Simulation summary

Q: What does PBEsol with a finer k-mesh on r²SCAN+rVV10 geometries give for an MFM capacitor at V = 0 (film: Pca21 ZrO2 (001), both electrodes: TiN (111) with Ti termination) (8 cation planes thick, rock-salt TiN strained to fit the film, abrupt single-domain model, polarization counted from cubic fluorite, with 1 O added for each outermost cation at its top interface, polarized away from the top interface) (remark: the same calculation in HSE06 missed its lab check)?
A: The electron injection barrier at the electrode from which the polarization points away is 1.12 eV, the conduction-band offset from the electrode Fermi level (P toward the interface) is 0.50 eV, the p-type Schottky barrier with polarisation pointing away from the interface is 2.75 eV and the p-type SBH (polarization into the interface) is 3.36 eV.

Q: What does r²SCAN+rVV10 give for a short-circuited Ru(0001)/Hf0.5Zr0.5O2(111)/Ru(0001) capacitor with a polar Pca2_1 film (6 cation planes thick, ordered alloy, hcp Ru strained to fit the film, abrupt single-domain model, polarization counted from cubic fluorite, with Sn in place of all the outermost cations at its top interface, polarized toward the top interface) (remark: the same calculation in HSE06 missed its lab check)?
A: The electron injection barrier at the electrode from which the polarization points away is 1.84 eV, the conduction-band offset from the electrode Fermi level (P toward the interface) is 2.13 eV, the p-type Schottky barrier with polarisation pointing away from the interface is 2.78 eV and the p-type SBH (polarization into the interface) is 2.49 eV.

Q: What does HSE06 band edges on the r²SCAN+rVV10 line-up give for a parallel-plate capacitor of wurtzite-type Al0.86B0.14N(0001) with both Cu(111) plates grounded (8 cation monolayers, chemically ordered with zigzag rows of the minor cation, single-domain state, abrupt contacts to fcc Cu strained onto the film) (remark: this method missed its lab check; the electrode is strained by up to 6.1%)?
A: The electron injection barrier at the electrode from which the polarization points away is 3.82 eV, the conduction-band offset from the electrode Fermi level (P toward the interface) is 3.21 eV, the p-type Schottky barrier with polarisation pointing away from the interface is 2.06 eV and the p-type SBH (polarization into the interface) is 2.67 eV.

Q: What does RPBE on r²SCAN+rVV10 geometries give for a tetragonal P4mm PbZr0.5Ti0.5O3(001) ferroelectric capacitor with Ir(001) electrodes under short-circuit boundary conditions (16 cation planes thick, ending in (Zr,Ti)O2 below and PbO above, ordered alloy, fcc Ir strained to fit the film, abrupt single-domain model, polarized away from the top interface) (remark: the same calculation in HSE06 missed its lab check; a band edge is near the Fermi level in r2SCAN+rVV10, so carriers may spill into the film)?
A: The electron injection barrier at the electrode from which the polarization points away is 1.30 eV, the conduction-band offset from the electrode Fermi level (P toward the interface) is 0.12 eV, the p-type Schottky barrier with polarisation pointing away from the interface is 1.21 eV and the p-type SBH (polarization into the interface) is 2.39 eV.